* Zr2HfSn2Se10 (space group P3m1): DFT-HSE06 (remark: doubtful: it includes the strain energy of another functional's geometry) formation energy from the elements -1.1 eV/atom